Al(CH$_3$)$_3$ on Mo(110) with 4.5 preadsorbed N(CH$_3$)$_2$ per nm², surface cell area 1.12 nm² | rev-vdW-DF2 | Al–C bond length in the adsorbate 1.97 Å
Al(CH$_3$)$_3$ on Al-terminated RuAl(100) with 14.9 F atoms per nm² preadsorbed, surface cell area 1.07 nm² | rev-vdW-DF2 (remark: the surface itself rearranges) | Al–C bond length in the adsorbate 1.99 Å